DFT results

At the MEAM (force field) level, NiCo₃Mn (Cm) shows a bulk modulus of 189 GPa.

At the BEEF-vdW level, CaBaPF (P4/nmm) shows a shear modulus (Hill average) of 13.15 GPa, a Young's modulus (Hill average) of 34.92 GPa, an elastic constant C11 of 71.85 GPa, an elastic constant C12 of 12.38 GPa and an elastic constant C13 of 24.30 GPa.

At the DFT-PBEsol level, KNa2InCl6 (R-3) (remark: without LO-TO splitting) shows a highest zone-center phonon frequency of 269 cm-1.

At the DFT-PBEsol level, ordered Mg₀.₅Cd₀.₂₅Hg₀.₂₅S₀.₅Se₀.₅ (Pmm2) (under biaxial strain of -1.5% in the (010) plane) shows an energy relative to the unstrained cell of 2.818 meV/atom and a mean in-plane stress, positive in tension of -1.172 GPa.

At the PBEsol+SOC level, Fe₂Gd (F4̄3m) shows a density of states within about 0.2 eV of the Fermi level of 1.096 states/eV per atom, a largest spin moment on one atom of 6.951 μB and a largest orbital moment on one atom, in size of 0.036 μB.

According to SOGGA, HfSTe (P-3m1) has a calculated band gap of 0.00 eV.

According to DFT-PBEsol, SnHgCuAgS₄ (I4̄) has a shear modulus (Hill average) of 19.65 GPa, a Young's modulus (Hill average) of 53.79 GPa, an elastic constant C11 of 84.68 GPa, an elastic constant C12 of 61.88 GPa, an elastic constant C13 of 60.04 GPa and an elastic constant C33 of 80.89 GPa.

At the PET-OMat-S (machine-learned potential) level, Pt₂CaBP (I4mm) (remark: doubtful: the cell is unstable against strain in DFT) shows an elastic constant C11 of 89.76 GPa, an elastic constant C12 of 234.7 GPa, an elastic constant C13 of 116.7 GPa, an elastic constant C33 of 223.5 GPa and an elastic constant C44 of 65.77 GPa.

At the DFT-PBEsol level, TiNa₃KS₄ (P4̄3m) (remark: without LO-TO splitting) shows a highest zone-center phonon frequency of 419 cm-1.

At the DFT-PBEsol level, Al₅InAs₄Sb₂ (P3m1) (remark: without LO-TO splitting) shows a highest zone-center phonon frequency of 350 cm-1.

At the DFT-PBEsol level, TlCr₂ (I4/mmm) shows a bulk modulus of 168 GPa.

At the DFT (r2SCAN) level, BaSrAuAs (F-43m) shows a density of 6.931 g/cm³, a mean distance to the nearest neighbour of 3.381 Å, a lattice constant a of 7.809 Å and a mean distance from the As site to its 8 nearest neighbours of 3.381 Å.

At the DFT (r2SCAN) level, Na₂KPOS₃ (Cm) shows a shortest distance from P to its first shell of neighbours of 1.531 Å and a longest distance from P to its first shell of neighbours of 1.531 Å.

At the DFT-PBEsol level, ordered Hg₀.₂Zn₀.₈S₀.₈Te₀.₂ (R3m) shows an elastic constant C44 of 22.00 GPa, a Poisson's ratio (Hill average) of 0.327, a longitudinal speed of sound in a polycrystal of 4.294 km/s, a transverse speed of sound in a polycrystal of 2.179 km/s and an elastic Debye temperature of 259.4 K.

According to SCAN, CaLa2Cu (P4mm) has a density of states within about 0.2 eV of the Fermi level of 1.115 states/eV per atom and a mean Fermi velocity of 2.808 10⁵ m/s.

At the DFT-PBEsol level, YNaSeTe (I2₁2₁2₁) (under biaxial strain of +0.8% in the (001) plane) shows a calculated smallest direct gap of 1.961 eV.